r²SCAN+rVV10 run on clean Ru(0001) surface, reaction [C2H3O2]* + HfCp2Cl2 → Cl* + [C2H3O2]Hf(C5H5)2Cl* (HfCp2Cl2 = dichlorobis(cyclopentadienyl)hafnium) at a full inhibitor layer of acetic acid (bound by AcOH → C2H3O2* + ½ H2; 7.6 per nm²), less one molecule per cell,, 1.57 nm² periodic slab model (remark: not checked against measurements) finished: reaction energy to the adsorbed products, relative to the separated reactants = -0.99 eV
r2SCAN run on scandium trialuminide (Al3Sc) (Pm-3m), free-standing (111) nanofilm (thickness 1.18 nm), 5 layers of atoms, upper face decorated with ordered hydrogen adatoms (3.5 nm⁻²), J ∥ [10-1], T = 300 K (remark: not checked against measurements) finished: ballistic Landauer conductance per unit width at μ − EF = -0.2 eV = 5.23 G₀/nm, ballistic Landauer conductance per unit width at μ − EF = -0.1 eV = 4.69 G₀/nm, ballistic Landauer conductance per unit width at μ − EF = +0.1 eV = 5.50 G₀/nm, ballistic Landauer conductance per unit width at μ − EF = +0.2 eV = 5.25 G₀/nm
BEEF-vdW on rev-vdW-DF2 geometries run on Si(111), with one H on each top Si atom, ordered monolayer of the alkene C6H12 (Si-H* + R-CH=CH2 → Si-CH2CH2R*, R = butyl) (remark: this kind of calculation missed its lab check) finished: surface coverage that minimizes the energy per molecule (out of 3.13, 3.91 and 5.21) = 3.13 molecules/nm²
optB88-vdW//r²SCAN+rVV10 run on clean W(110) surface, reaction SiMe2(nOct)(NMe2) → SiC11H26N* + CH3* (SiMe2(nOct)(NMe2) = (dimethylamino)dimethyl(octyl)silane), 1.48 nm² periodic slab model (remark: not checked against measurements) finished: reaction energy to the adsorbed products relative to the separated reactants (annealed surface) = -2.83 eV
r²SCAN ΔSCF on r²SCAN+rVV10 geometries run on clean (110) surface of RuAl, Cl atom (bonded to Si; one of 2 alike) of intact adsorbed SiCl2, surface concentration Γ = 1.00 nm⁻² (remark: its lab check passed, but had no case like this; at best metastable, as a reacted form is lower) finished: chlorine 2p3/2 electron binding energy below the Fermi level after calibration against a single experimental peak = 198.43 eV
ωB97X-D3(BJ) run on gas-phase ligand exchange Nb((CH3)3CN)(N(CH3)2)3 + AlH3 → NbH((CH3)3CN)(N(CH3)2)2 + AlH2(N(CH3)2) finished: change in entropy from reactants to products at 298 K and 1 bar = 39.2 J/(mol K), ZPE contribution to the enthalpy of reaction = 5.7 kJ mol⁻¹
unimolecular rate theory on CCSD(T)//PBE0-D3(BJ) run on gaseous Al(C2H5)2F, 10 Pa in 100 Pa of N2 (remark: the same calculation in ωB97M-V missed its lab check on main-group rates) finished: log10 of the total unimolecular decomposition rate constant in s⁻¹ at 100 °C, one-step channels = -8.4, log10 of the total unimolecular decomposition rate constant in s⁻¹ at 200 °C, one-step channels = -4.0, log10 of the total unimolecular decomposition rate constant in s⁻¹ at 300 °C, one-step channels = -1.0, log10 of the total unimolecular decomposition rate constant in s⁻¹ at 400 °C, one-step channels = 1.1, temperature at which the overall one-step unimolecular dissociation rate reaches 0.01 s⁻¹ = 260 °C
ωB97M-V//ωB97X-D3(BJ) run on electron-induced dipolar dissociation of gaseous Sb(NH2)3 into Sb(NH2)2⁺ and NH2⁻ (remark: not checked against measurements) finished: thermochemical threshold at 0 K = 8.67 eV
CCSD(T)//PBE0-D3(BJ) run on gas-phase reaction La(tBu)3 → LaH(tBu)2 + Me2C=CH2 (remark: not checked against measurements) finished: molar enthalpy of reaction, Δ_rH_m, at 298 K = 97.2 kJ mol⁻¹
optB88-vdW//rev-vdW-DF2 run on CH3NH2_ads → CH3NH_ads + H_ads on silicon-terminated Mo3Si(110) (remark: the same calculation in rev-vdW-DF2 missed its lab check) finished: ETS − EIS, with the adsorbed reactant as initial state = 1.43 eV, apparent activation energy relative to the gas-phase reactant = 0.13 eV
ωB97X-D3(BJ) run on product complex of the vapor-phase ligand redistribution WOF4 + SiH2Cl2 → WOClF3 + SiH2ClF, spin multiplicity 1 finished: W–F distance (bond broken in the reaction) = 2.47 Å, tungsten-fluorine bond order from Mayer analysis for the bond that the reaction breaks = 0.12, Si–Cl distance (bond broken in the reaction) = 3.94 Å, silicon-chlorine bond order from Mayer analysis for the bond that the reaction breaks = 0.00, W–Cl distance (bond formed in the reaction) = 2.28 Å, W-Cl MBO (bond formed on reaction) = 1.12
harmonic transition-state theory on rev-vdW-DF2 run on the reaction Ni(cyclo[C(CHCH3)CHCHCHCH])(EtCp)* → Ni(EtCp)* + cyclo[C(CHCH3)CHCHCHCH]* on Ni-terminated δ-Ni2Si(100) (axes b < a < c) (remark: this method missed its lab check on barriers; the saddle has no imaginary mode on a rigid slab; the barrier may be too low, as DFT didn't follow the whole path) finished: log10 of the forward rate constant in s⁻¹ at 200 °C = 7.1, log10 of the forward rate constant in s⁻¹ at 300 °C = 8.1, log10 of the forward rate constant in s⁻¹ at 400 °C = 8.8, lg(k_rev/s⁻¹) at 300 °C, site-normalised, unit coverages = 5.4
ωB97X-D3(BJ) run on gaseous ZnMe(SiCl3)⁻, doublet, anion of: methyl(trichlorosilyl)zinc finished: Hirshfeld charge of the zinc atom = 0.03 e, total Hirshfeld charge of the methyl group = -0.37 e, Hirshfeld charge on the trichlorosilyl ligand = -0.66 e, Hirshfeld spin on Zn = 0.66, Hirshfeld spin population on the methyl ligand = 0.11, Hirshfeld spin population on the trichlorosilyl ligand = 0.23
r²SCAN molecular dynamics run on β-Si3N4(0001) with 6.0 Cl and 6.0 NH per nm², recoil ejection of NH from the surface, 11.86 eV of recoil energy imparted along the outward normal to the entire NH moiety, attached via 2 N–Si bonds with its N lying 1.88 Å beneath the topmost atom, 1.50 nm² simulation cell, 0 K, single run finished: upward displacement of the NH after 4.51 fs = 0.54 Å, upward displacement of the NH after 9.86 fs = 1.05 Å, upward displacement of the NH after 17.16 fs = 1.55 Å, upward displacement of the NH after 27.68 fs = 2.03 Å, upward displacement of the NH after 42.75 fs = 2.51 Å, upward displacement of the NH after 85.84 fs = 3.01 Å
r2SCAN run on H_i defect in amorphous In-Ga-Zn oxide, cation ratio In:Ga:Zn = 3:2:1, +1 charge, hydroxyl H on an O linked to Zn at 1.93, 1.94 Å, next O at 1.74 Å from H (remark: a learned potential made the glass; this method's wavenumbers just missed their lab check) finished: ν_O-H (harmonic) = 3322 1/cm, O–H distance = 0.983 Å, net atomic charge of H from Bader analysis = 0.61 e
r2SCAN run on low-density amorphous InGaZnO4 (5.53 g/cm³), Ga atom (bonded to 4 O; 2.65 Å from the defect) at interstitial H (charge -1; as H on metal; nearest metals Zn at 1.8 Å, In at 1.9 Å, Ga at 2.6 Å, Zn at 2.7 Å and Ga at 3.4 Å) (remark: not checked against measurements; a learned potential made the glass; usually not the lowest form at this charge; without the cell's charged background, about 0.2 eV higher per unit of positive charge; with the core hole its sign may differ) finished: initial-state Ga 1s core-level binding energy shift relative to the Ga average in the defect-free film = 0.24 eV, initial-state ΔBE(Ga 1s) vs. the same atom without the defect = 0.16 eV